Computed values

r2SCAN predicts that Be-substituted polar orthorhombic ZrO2 with Be on 3.12% of cation sites and 1.56% of the O sites vacant to compensate it ((001) film, +2% biaxial strain, Zr31BeO63 SQS cell, single domain, axis 1 = long axis, axis 3 ∥ P (fluorite reference)) (remark: not checked against measurements) has a piezoelectric constant e33 of -2.44 C/m², a piezoelectric constant e31 of -3.44 C/m², a piezoelectric constant e32 of -2.37 C/m², a piezoelectric constant e15 of -0.36 C/m² and a piezoelectric constant e24 of 0.50 C/m².
PBEsol predicts that La,Ti-codoped polar orthorhombic (Pca2_1) ZrO2 with La on 6.25% and Ti on 3.12% of the cation sites and compensating vacancies on 1.56% of the O sites (fully relaxed (zero stress), one Zr29La2TiO63 SQS realization, single ferroelectric domain, Voigt axes 1 ∥ long lattice vector and 3 ∥ P counted from fluorite) (remark: not checked against measurements) has a piezoelectric constant e33 of -1.66 C/m², a piezoelectric constant e31 of -1.64 C/m², a piezoelectric constant e32 of -1.89 C/m², a piezoelectric constant e15 of -0.30 C/m² and a piezoelectric constant e24 of 0.76 C/m².
LDA predicts that Pca2₁ HfO2 with 6.25% Ce on the cation sites (fully relaxed (zero stress), one Hf30Ce2O64 SQS realization, single ferroelectric domain, Voigt axes 1 ∥ long lattice vector and 3 ∥ P counted from fluorite) (remark: not checked against measurements) has a piezoelectric constant e33 of -1.56 C/m², a piezoelectric constant e31 of -1.22 C/m², a piezoelectric constant e32 of -1.37 C/m², a piezoelectric constant e15 of -0.12 C/m² and a piezoelectric constant e24 of 0.72 C/m².
r²SCAN+rVV10 gives wurtzite-type Al0.67Sc0.33N containing Ti at 6.25% of cation sites and charge-balancing cation vacancies at 2.08% of cation sites (stress-free, Al28Sc16Ti3N48 SQS supercell, one configuration, monodomain) (remark: not checked against measurements) a piezoelectric constant e33 of 3.04 C/m², a piezoelectric constant e31 of -0.76 C/m², a piezoelectric constant e15 of -0.14 C/m² and a piezoelectric constant e31,f of a clamped film of -3.17 C/m².